Calculated properties

Calculations on the reaction O-H* + HfCp(NMe2)3 → O-Hf(NMe2)3* + CpH (HfCp(NMe2)3 = (cyclopentadienyl)tris(dimethylamido)hafnium) on OH-terminated monoclinic HfO$_{2}$($\bar{1}$11) (2.3 terminal and 2.3 bridging OH nm⁻²) (A = 1.31 nm² per cell) with r²SCAN+rVV10 (remark: not checked against measurements; the gaseous product is hardly bound there) yield a reaction energy (from the separated reactants to the adsorbed products) of -1.58 eV.